Calculated properties

We ran a mean-field microkinetic model on RPBE//rev-vdW-DF2 (worse than guessing on published processes) on two-step rhodium thermal ALD on a Rh(100) substrate with a Rh(hfacac)(CO)2–H2 pulse sequence (doses: 10 Pa for 2 s then 100 Pa for 10 s, with 5 s purges, hfac: hexafluoroacetylacetonate) (remark: this model missed its lab check; the model has no sink for the precursor's carbon, so any that stays limits growth; no growth of Rh; that may be false, as this functional puts deposition too far uphill) and found that its net Rh gain per ALD cycle at a substrate temperature of 100 °C is 0.0056 atoms/nm².
We ran ωB97M-V//ωB97X-D3(BJ) on the gas-phase protolysis Ru(EtCp)(dmpd) + HCOOH → Ru(HCOO)(dmpd) + EtCpH (EtCpH: 1-ethylcyclopentadiene, dmpd: 2,4-dimethylpentadienyl) and found that its Eckart κ(T) for the highest transition state at T = 100 °C is 1, its Eckart κ(T) for the highest transition state at T = 200 °C is 1, its Eckart κ(T) for the highest transition state at T = 300 °C is 1 and its Eckart κ(T) for the highest transition state at T = 400 °C is 1.
When the (CH3)3CN elimination step Mo((CH3)3CN)(N(CH3)2)2* ⟶ Mo(N(CH3)2)2* + (CH3)3CN* on a Mo5Si3(110) slab with Si termination is calculated with rev-vdW-DF2 (remark: this method puts whole depositions too far uphill), the reaction energy at infinite separation of the adsorbed species is -0.90 eV.
We ran r2SCAN+rVV10 on rescaled r2SCAN geometries on the bound B–vacancy pair, with the vacancy on the Mo site, in MoP [P-6m2, #187] (B coordination: 3 P + 3 Mo, vacancy E_f included, B ref.: B2H6 with H2 evolved, Mo ref.: pure element) (remark: not checked against measurements) and found that its solution energy E_sol excluding zero-point energy is 4.07 eV and its E_sol incl. r2SCAN ZPE is 3.72 eV.
When a P atom (bonded to 3 H, and to Hf of the surface) of intact adsorbed PH3 on hydroxylated m-HfO2(001) at a bridging OH coverage of 7.6 nm⁻² (adsorbed at a surface density of 0.95 × 10¹⁴ per cm²) is calculated with r2SCAN ΔSCF on r2SCAN+rVV10 geometries (remark: not checked against measurements), the P 2p3/2 XPS peak shift in binding energy, referenced to P with 3 bonded H neighbours in PH3 vapour is -0.47 eV, the initial-state contribution to the P 2p3/2 core-level shift relative to P bonded to 3 H in gas-phase PH3 is 1.09 eV and the final-state contribution to the P 2p3/2 core-level shift relative to P bonded to 3 H in gas-phase PH3 is -1.56 eV.
We ran DFT (r2SCAN) on a freestanding 0.71 nm (0001) film of WC [P-6m2, #187] (5-atomic-layer slab, W termination on both surfaces, ordered F overlayer adsorbed on the upper one at a coverage of 6.8 atoms/nm²) and found that its relaxed d_1,2 (top layer = 1) is 1.340 Å, its relaxed d_2,3 (top layer = 1) is 1.458 Å and its relaxed d_3,4 (top layer = 1) is 1.426 Å.
When an O atom (neighbours Ga at 1.83 Å (which has 5 O), Ga at 1.89 Å (4 O), Ga at 1.94 Å (5 O); 3.16 Å from the defect) at an O vacancy holding one H (charge +1; as H on metal; the missing O was bonded to 3 Ga; nearest metals Ga at 1.7 Å, Ga at 2.1 Å, Ga at 2.3 Å, Ga at 3.3 Å and Ga at 3.3 Å) in non-crystalline Ga2O3 is calculated with HSE06 on r2SCAN geometries (remark: such values missed their lab check; a learned potential made the glass), the electric quadrupole coupling constant C_Q of the O-17 nucleus is 5.89 MHz and the electric field gradient asymmetry parameter is 0.27.
We ran optB88-vdW//rev-vdW-DF2 on the reaction ZrCpCl3(g) + 7 SiH3Cl(g) → ZrSi2(s) + CpH(g) + 5 SiCl2(g) + 10 H2(g) (remark: this method missed its lab check, putting depositions too far uphill) and found that its electronic energy of reaction is 7.95 eV, its reaction Gibbs energy at 200 °C with all gaseous species at partial pressures of 1 bar is 2.77 eV, its reaction Gibbs energy at 300 °C with all gaseous species at partial pressures of 1 bar is 1.80 eV and its reaction Gibbs energy at 400 °C with all gaseous species at partial pressures of 1 bar is 0.83 eV.
When the N(O)–Vac(Al) complex in theta-Al2O3 (charge -2, spin 1, on the Al site with 4 O at a mean 1.77 Å and the O site with 3 Al at a mean 1.83 Å, about Cs symmetry, nucleus: N with 2 Al at 1.93 Å, part of the defect and with the most spin) is calculated with r2SCAN on HSE06 geometries (remark: in a test radical the isotropic part was over 25% off the all-electron value), the isotropic part of the nitrogen-14 hyperfine tensor is 52.0 MHz and the axial part b of the ¹⁴N hyperfine interaction (A∥ = a_iso + 2b) is -21.2 MHz.
When F on C's site next to vanadium (V, which isn't a vacancy) on Si's site in 4H-SiC [P63mc] (4H polytype, charge 0, spin 1, on the hexagonal site of Si and the quasi-cubic site of C, about Cs symmetry, nucleus: Si with 4 C at 1.86 to 1.89 Å, 3.05 Å from the atom with the most spin, mean of 2 alike) is calculated with hybrid DFT (HSE06) (remark: the isotropic part lacks core polarization), the ²⁹Si HFC Axx (principal value of smallest magnitude) is -4.13 MHz, the intermediate-magnitude principal value of the ²⁹Si hyperfine tensor is -4.52 MHz and the ²⁹Si A-tensor eigenvalue of greatest magnitude is -5.84 MHz.
We ran HSE06 at r2SCAN's lattice on the N(O)–H(i) complex in α-SnO (charge 0, C1 but nearly Cs symmetry, local vibrational mode: the 3rd highest of 4, a bend or wag of H across its bond to N) and found that its ν_harm is 658 cm⁻¹.
We ran RPBE on a regular C-O bond near the interface of SiO2 on 4H-SiC(1-100) (0.4 Å into the amorphous SiO2 from interface 1, total charge 0, reaction: C-O + H2 → C-H + H-O) (remark: one path at one site in one model; may include a change elsewhere in the stack; not checked against measurements) and found that its EIS relative to neutral site + H2(g) is 0.71 eV, its transition-state energy relative to the isolated neutral site and gas-phase H2 is 3.01 eV and its ΔEFS vs. neutral site + H2(g) is -0.85 eV.
We ran G0W0@ωB97X-D3(BJ)//ωB97X-D3(BJ) on gaseous TiCl3(dmae) (name: trichloro(2-dimethylaminoethoxo)titanium) (remark: not checked against measurements) and found that its binding energy of the occupied level numbered 13 from the HOMO, degenerate sets counted once is 15.1 eV, its binding energy of the occupied level numbered 14 from the HOMO, degenerate sets counted once is 15.6 eV, its binding energy of the occupied level numbered 15 from the HOMO, degenerate sets counted once is 16.3 eV, its binding energy of the occupied level numbered 16 from the HOMO, degenerate sets counted once is 16.8 eV, its binding energy of the occupied level numbered 17 from the HOMO, degenerate sets counted once is 17.6 eV and its binding energy of the occupied level numbered 18 from the HOMO, degenerate sets counted once is 20.2 eV.
When the second intermediate in the aqueous cleavage of the Si-O bond of Si(NH2)2(OH)-OSiH3 (a cluster model of silicon oxynitride) by two HF (3 further explicit waters, etchant at 1 mol/L, its parts already together, associative path; at this point: adduct) is calculated with ωB97M-V/SMD//B3LYP-D4, the Wiberg bond order (WBO) of the silicon–oxygen bond to the leaving group is 0.70, the IAO atomic charge at the Si centre is 1.91 e, the IAO charge on the leaving O is -1.02 e and the Wiberg bond index (WBI) for the new Si-F bond is 0.59.
When a bilayer of GaSe-type GaInS2 (S-Ga-In-S from the bottom) on GaSe-type GaInS2 (S-In-Ga-S from the bottom) sliding from AbbA BccB to AbbA CaaC stacking (stacking written from the bottom layer up, anion sites capitalized) is calculated with r2SCAN+rVV10 (remark: not checked against measurements), the shear domain wall energy (Frenkel-Kontorova model) is 0.710 eV/nm, the tensile domain-wall energy per unit length in the FK model is 1.188 eV/nm and the domain wall (DW) width (tensile type, Frenkel-Kontorova estimate) is 6.25 nm.
We ran DFT (r2SCAN) on the metal atom (of those within 4 Å) whose 1s level changes most at interstitial H (charge +1) in amorphous InGaZnO4 (cooled at 270 K/ps) (remark: such values missed their lab check, which had only other elements; a learned potential made the glass; most sites include a lasting rearrangement of the glass) and found that its mean absolute nuclear quadrupole coupling constant C_Q of indium-115 across 9 sites where that atom is indium is 221 MHz, its ¹¹⁵In C_Q magnitude (min. of 9 In sites) is 88 MHz, its largest absolute ¹¹⁵In quadrupole coupling constant C_Q among 9 sites where the atom is In is 318 MHz, its spread (1 s.d.) in the absolute value of the nuclear quadrupole coupling constant C_Q of ¹¹⁵In among 9 sites where the atom is indium is 79 MHz and its average magnitude of C_Q = e²qQ/h for ¹¹⁵In over the 4 sites with In–O coordination number 5 is 194 MHz.
When the reaction Zr(tfac)4* → Zr(tfac)4(g) (tfac = trifluoroacetylacetonate) at the added Zr atom (originally bonded to 6 F) on β-ZrF4(100) with one additional formula unit of ZrF4 (1.54 nm² surface cell) is calculated with ωB97M-V//r2SCAN+rVV10 (remark: not checked against measurements; a state may be metastable; crowded by its periodic images), the energy cost of releasing the etch product from the surface into the gas phase is 2.22 eV.
We ran r2SCAN+rVV10//rev-vdW-DF2 on SiH4* → SiH3* + H*, Ni/Si-terminated NiSi(111), 1.3 iPr-amd nm⁻² precoverage (1.54 nm² cell, iPr-amd: N,N'-diisopropylacetamidinate) (remark: the same calculation in rev-vdW-DF2 missed its lab check on clean surfaces' barriers; no saddle was found on the path; the top lies below the separated reactants or products) and found that its energy at the proposed path's maximum minus that of the non-interacting adsorbed products is 1.06 eV.
We ran rev-vdW-DF2//r2SCAN+rVV10 on the reaction Co* + 2 Cl* + 2 HNMe2(g) → Co vacancy + Co(NMe2)2(g) + 2 HCl(g) at a top Co atom (originally bonded to 5 Cl) on (10-14) surface of CoCl2 (1.49 nm² surface cell) (remark: r2SCAN+rVV10 missed its lab check on which materials etch; its electronic state is in doubt) and found that its energy of the overall reaction per atom removed is 3.78 eV.
We ran DFT (r2SCAN) on an In atom (bonded to 6 O at 2.09 to 2.28 Å) in amorphous In-Ga-Zn-O (In:Ga:Zn = 3:2:1) (quenched sample no. 8, free of defects) (remark: such values missed their lab check, which had only other elements; a learned potential made the glass) and found that its ¹¹⁵In NQCC (C_Q) is -195 MHz and its electric field gradient asymmetry parameter is 0.55.
We ran RPBE on SiO2 [P41212, #92] (tetragonal α-cristobalite, [010] shear on (001) planes, relaxed in all other stresses) and found that its Cauchy shear stress at 1.4% shear strain is 1.03 GPa, its Cauchy shear stress at 1.92% shear strain is 1.40 GPa, its Cauchy shear stress at 2.4% shear strain is 1.79 GPa and its Cauchy shear stress at 2.7% shear strain is 1.95 GPa.
When an ordered monolayer of the sulfonic acid C4H10O3S (R-SO3H → RSO3* + ½ H2, R = butyl) on clean copper (100) surface (surface density 4.51 molecules per nm², 2 in each cell) is calculated with r2SCAN+rVV10 on rev-vdW-DF2 geometries (remark: not checked against measurements), the energy of reaction per attached molecule starting from the unfunctionalised substrate and the gas (negative if downhill) is -1.98 eV and the work function of the bare surface is 4.65 eV.
We ran DD-PBE0 on HSE06 geometries on the F(O)–Ga(Hf) complex in HfZrO4 [Pc, #7] (spin-1/2 center of approximate C1 symmetry in the -1 charge state, on the O site bonded to 2 Hf and 1 Zr (mean bond length 2.11 Å), polar o-phase, Hf and Zr ordered on alternate (001) planes) (remark: this charge is never the stable one) and found that its N↑ − N↓ summed over all F atoms is 0.04 electrons, its N↑ − N↓ summed over all Ga atoms is 0.50 electrons, its N↑ − N↓ summed over all Hf atoms is 0.03 electrons, its N↑ − N↓ summed over all O atoms is 0.36 electrons and its N↑ − N↓ summed over all Zr atoms is 0.07 electrons.
When O GB diffusion in fcc Ir (along the Σ3(111)[1-10] STGB) is calculated with RPBE (remark: the same calculation in r2SCAN missed its lab check), the segregation energy relative to the most stable site in bulk Ir (negative = favourable) is -0.15 eV.